First-principles data

Formula  Space group  Case  Method  ΔH_f [eV atom⁻¹]
Cr8InCd3AsS15  Pm  -  r²SCAN  -0.95
FeScSb2O6  P1  -  r2SCAN+U+rVV10  -2.09
GaC3N5  Pmmn  -  r2SCAN+rVV10  -0.03
HgCu3S8  C2/m  -  r2SCAN+rVV10  -0.15
Sn2Zn3Ag3S6  I-43m  -  r2SCAN+rVV10  -0.60
Ti2SrH6  R-3m  -  r2SCAN+rVV10  -0.54
CsNaLiYBi2  Pbcm  -  r²SCAN  -0.72
IrCa3O6  P21/c  -  r²SCAN  -2.36
IrTiMnO6  P-31m  -  r2SCAN+U  -1.97
GaCoSe3  P21  -  r2SCAN+rVV10  -0.43
Sr5GeAs2  Pna21  spin-unpolarized  r²SCAN  -1.05
Co4Mg3Ge3  P4/nmm  -  r²SCAN  -0.19